DFT results

Calculations on ZrTiAg (I4mm) with HSE06 (remark: without LO-TO splitting) yield a highest phonon wavenumber at q = 0 (without LO–TO splitting) of 259 cm⁻¹.